r²SCAN+U gives the lithium molybdenum fluoride LiMoF4 (P21/c) an energy offset ΔE to the next same-spin valence band of 0.18 eV.
r²SCAN+rVV10 gives the lanthanum bismuth telluride La3Bi2Te (P-3m1) a calculated electronic band gap Eg with SOC included of 0.00 eV.
DFT (r2SCAN) predicts that the Mg-Pd-Cu-Ga compound Mg2PdCuGa4 (Amm2) has a R at λ = 450 nm of 64 %, a R at λ = 550 nm of 61 %, a R at λ = 633 nm of 61 % and a R at λ = 650 nm of 62 %.
r²SCAN+U+rVV10 gives the potassium cobalt bromide K3CoBr6 (P21/c) a ΔHf of -1.3 eV per atom.
DFT (r2SCAN) predicts that Mg2TeO5 (C2/c) has a bulk modulus K of 140 GPa.
DFT (r2SCAN) predicts that the Sc-Cr-Co compound Sc2Cr2Co15 (R-3m) has a maximum ρλ over the transport axes of 17.2 ×10⁻¹⁶ Ω m² and a degree of spin polarization of the current of 65 %.
hybrid DFT (HSE06) predicts that the rubidium tin phosphide Rb2SnP2 (Ibam) has a calculated Eg (direct) of 2.37 eV, a calculated electronic band gap Eg with SOC included of 2.08 eV and a calculated smallest direct gap including spin–orbit coupling (SOC) of 2.37 eV.
DFT (r2SCAN) gives the Ti-Au-In compound Ti4AuIn3 (P4/mmm) a V/N of 19 Å3/atom.
DFT (r2SCAN) gives the Rh-Zn-Sn compound Rh2ZnSn4 (R-3m) (remark: metallic, and in good metals electrons carry most of the heat) a K/μ of 2.86, a P-wave velocity VP of 3.97 km/s, a shear wave velocity of 1.94 km/s, a mean sound speed of 2.18 km/s, a θD of 235 K and a minimal lattice thermal conductivity (k_min) of 0.58 W/m-K.
r²SCAN+rVV10 shifted to the HSE06 gap predicts that the rubidium scandium plutonium sulfide Rb3ScPu2S6 (C2/m) has a n(589 nm, E ⊥ ab) of 2.12, a refractive index for 589 nm light polarised parallel to the a-axis of 2.38 and a refractive index along the b axis at 589 nm of 2.42.
DFT (r2SCAN) predicts that Cm2Cl5 (C2/c) has an electron effective mass along c of 34 m₀.
DFT (r2SCAN) gives the Ca-Zn-Sn compound Ca5Zn2Sn (I4/mcm) an average atomic basin volume of calcium from Bader analysis of 17.8 Å³, an average atomic basin volume of zinc from Bader analysis of 41.5 Å³ and an average atomic basin volume of tin from Bader analysis of 67.0 Å³.
DFT (r2SCAN) predicts that Ag2K2TeO6 (C2/m) has a principal EFG component Vzz at the K site of -3.79 ×10²¹ V/m², an EFG asymmetry parameter η at the K site of 0.33, an absolute value of the nuclear quadrupole coupling constant of potassium of 5.53 MHz, a highest NQR transition frequency for K of 2.81 MHz, a principal EFG component Vzz at the Ag site of 7.25 ×10²¹ V/m² and an EFG asymmetry parameter η at the Ag site of 0.80.
DFT (r2SCAN) predicts that Li2K3IO6 (C2/m) has a distance to the convex hull of 22 meV per atom, a cohesion energy of 3.49 eV per atom, a D_calc of 3.18 g cm⁻³ and a formation energy E_f calculated with spin–orbit coupling (SOC) of -1.480 eV per atom.
r²SCAN+rVV10 shifted to the HSE06 gap predicts that RaSbO2At (Cmcm) has a static refractive index n(0) of 2.13, an optical dielectric constant of 4.52, an index of refraction n for 589 nm light of 2.20, an optical birefringence (λ → ∞) of 0.078, a double refraction for 589 nm light of 0.083 and an Abbe number (νd) of 20.
r²SCAN+rVV10 shifted to the HSE06 gap gives C8H4Br6 (P21/c) a principal index of refraction at λ = 589 nm with vibration direction 5° from c of 1.96, a refractive index along the b axis at 589 nm of 1.97 and an index of refraction at 589 nm approximately perpendicular to the bc-plane of 2.03.